Computed values

Ti₆IrSb (Pm3̄, cubic); DFT-r2SCAN; calculated density: 7.545 g/cm3; average nearest-neighbor distance: 2.523 Å; a-axis length: 5.096 Å; mean Ir–neighbor distance (12 nearest neighbors): 2.819 Å; mean Sb–neighbor distance (12 nearest neighbors): 2.879 Å
CdZnSeTe (P3m1), -4.5% biaxial strain in the (0001) plane; PET-MAD-S 1.6 (machine-learned potential); strain energy: 32.91 meV atom⁻¹; average in-plane stress (σxx + σyy)/2 (tensile > 0): -4.309 GPa
Hf₂Co (P3̄m1, trigonal), cell parameters taken from Hf₂Ru; optB88-vdW; density of states N(E) averaged over approximately EF ± 0.2 eV: 1.499 states/eV per atom
ordered LiBa₀.₅Sr₀.₅Sb (P4̄m2, tetragonal); DFT-PBEsol; E_form: -0.79 eV per atom
ordered Cd₀.₂Hg₀.₂Zn₀.₆S₀.₆Te₀.₄ (Cm, monoclinic); DD-r²SCANH; computed band gap: 1.40 eV
ordered ScSi₀.₅Ge₀.₅ (Amm2, orthorhombic), +2.25% [010]/[001] shear strain; MS2; computed band gap: 0.00 eV
Pd5Pt (Cmmm); r²SCAN+rVV10; volume per atom: 14.8 Å3/atom
InB₄P₅ (Imm2, orthorhombic); SevenNet-0 (machine-learned potential); bulk modulus B: 120 GPa
Zn₄OTeS₂ (P4̄2m, tetragonal); DFT-r2SCAN; volume per atom: 19.3 Å3/atom
SrPtSb (P6₃/mmc, hexagonal); DFT-r2SCAN; calculated density: 8.221 g/cm3; average nearest-neighbor distance: 2.898 Å; a-axis length: 4.509 Å; c: 9.279 Å; average nearest-neighbor distance at the 3-coordinate Pt site: 2.603 Å
ordered In₀.₂₅Ga₀.₅Al₀.₂₅Sb (I4̄2m, tetragonal); DFT-r2SCAN; hole effective mass (harmonic mean over directions): 0.085 m_0
ordered AuHgScTe₀.₅S₂.₅ (P1, triclinic); DFT-r2SCAN; volume per atom: 26.0 Å3/atom
TaMoVCrC2 (P4mm), -1% uniaxial strain along [110]; MS2; density of states N(E) averaged over approximately EF ± 0.2 eV: 0.507 states/eV per atom
SbScSe2Te (Cm); r²SCAN+D3(BJ); volume per atom: 27.9 Å3/atom
BaCa₄Mg (P4/mmm, tetragonal); DFT-PBEsol; c-axis resistivity scaling figure of merit (ρ0λ): 20.88 10⁻¹⁶ Ω m²
Rb₃NbSe₄ (I4̄3m, cubic); r²SCAN-L; volume per atom: 35.6 Å3/atom
ordered Sr₀.₇₅Ca₀.₂₅Br₂ (I4/mmm, tetragonal), uniaxial [001] strain of +3%; GW (G₀W₀@r²SCAN); computed band gap: 6.06 eV
InZn (I4₁/amd, tetragonal), cell parameters taken from InSn; vdW-DF-cx; computed band gap: 0.00 eV
hexagonal zinc monosulfide, +2.25% [11̄00]/[0001] shear strain; DFT-HSE06; average nearest-neighbor distance: 2.346 Å; minimum distance from S to its nearest neighbors: 2.345 Å; longest S bond length in the first coordination shell: 2.354 Å
CsCl₂ (I4/mmm, tetragonal), uniaxial [100] strain of -1%; DFT-r2SCAN; lowest zone-center optical phonon frequency (negative if imaginary): 20.76 1/cm; ε∞ (isotropic average): 2.978; static refractive index n(0) averaged over directions: 1.726
ordered Mg₀.₅Zn₀.₅S₀.₂₅Se₀.₇₅ (R3m, rhombohedral); MACE-MPA-0 (machine-learned potential); volume per atom: 24.5 Å3/atom
NaCd₂InSeS₃ (Cm, monoclinic); DFT-PBEsol; polycrystalline longitudinal elastic wave velocity vl: 3.832 km/s; transverse wave speed cT in a polycrystalline solid: 1.719 km/s; Debye temperature ΘD from the average sound velocity: 194.1 K
HfPtAg2 (I4/mmm); SOGGA; computed band gap: 0.00 eV
BaWF₆ (P312, trigonal); PET-MAD-S 1.6 (machine-learned potential); lowest zone-center optical phonon frequency (negative if imaginary): -29.13 1/cm
RuAl₅ (Pmmm, orthorhombic); DFT-HSE06; density of states N(E) averaged over approximately EF ± 0.2 eV: 0.292 states/eV per atom
Lu₂ZrN₂ (R3̄m, rhombohedral); r²SCAN+D3(BJ); E_form: -1.63 eV per atom
HfPtS₂Se₂ (Cm, monoclinic); PET-MAD-S 1.6+D3(BJ) (machine-learned potential) (remark: doubtful: the cells may differ in a second way, such as a distortion that only some of them made, so their differences needn't come from the stated change); lowest zone-center optical phonon frequency (negative if imaginary): 46.90 1/cm; orientation-averaged phonon thermal conductivity at room temperature: 4.863 W/m-K; κl,avg (300 K, no isotope scattering): 4.908 W/m-K
Cu₂CdSnS₂TeSe (P1, triclinic); DFT-r2SCAN; maximum phonon frequency at Γ (simulation cell): 314.9 1/cm; ΔE_mix vs. C2 Cu₂CdSnS₂Se₂ and C2 Cu₂CdSnS₂Te₂: 5.859 meV atom⁻¹
Al₂O₃ (aluminum(III) oxide) (R3m, rhombohedral), (0001) in-plane biaxial strain of +3%, no out-of-plane cell relaxation; N12-SX; computed smallest valence-to-conduction band gap at the same k-point: 5.911 eV [experiment: unstrained Al2O3 (α (sapphire), R-3c): band gap = 8.8 eV]
Cu2Al (P-3m1); r²SCAN+SOC; E_form: -0.22 eV per atom [experiment: Cu2Al (phase not stated): formation enthalpy = -16.5 kcal/mol (298 K)]
scheelite-type scandium orthovanadate, (110) plane strained biaxially by -1%; PET-OMAD-S (machine-learned potential); strain energy: 0.810 meV atom⁻¹; average in-plane stress (σxx + σyy)/2 (tensile > 0): -1.250 GPa
Zn₂BiSbO₆ (R3̄, rhombohedral); DFT-PBEsol; elastic constant C13: 96.57 GPa; elastic constant C33: 166.5 GPa; elastic constant C44: 53.81 GPa; Poisson's ratio (Voigt–Reuss–Hill average): 0.330; polycrystalline longitudinal elastic wave velocity vl: 5.489 km/s; transverse wave speed cT in a polycrystalline solid: 2.763 km/s